The (Mg$_{Al}$–Hf$_{Al}$) defect complex in AlN (charge +1, spin 1/2, about Cs symmetry, nucleus: N with 4 Al at 1.89 to 1.90 Å, 2.89 Å from the atom with the most spin, mean of 2 alike) was studied in HSE, where its principal component of A(¹⁴N) with the smallest absolute value equals -0.76 MHz, its ¹⁴N principal hyperfine coupling constant (middle by magnitude) equals -0.79 MHz, its largest-magnitude principal component of the nitrogen-14 hyperfine interaction equals 9.22 MHz and its part of the ¹⁴N hyperfine constant a$_{iso}$ due to core-electron spin polarization equals -3.21 MHz.
The (Si$_{B}$–Al$_{B}$) defect complex in h-BN (at the measured lattice, charge 0, spin 1/2, about C1 symmetry, nucleus: N with 2 B at 1.42 to 1.44 Å and 1 Si at 1.70 Å, 1.7 Å from the atom with the most spin) was studied in HSE, where its principal component of A(¹⁴N) with the smallest absolute value equals 17.8 MHz, its ¹⁴N principal hyperfine coupling constant (middle by magnitude) equals 18.1 MHz, its largest-magnitude principal component of the nitrogen-14 hyperfine interaction equals 26.2 MHz and its part of the ¹⁴N hyperfine constant a$_{iso}$ due to core-electron spin polarization equals -2.19 MHz.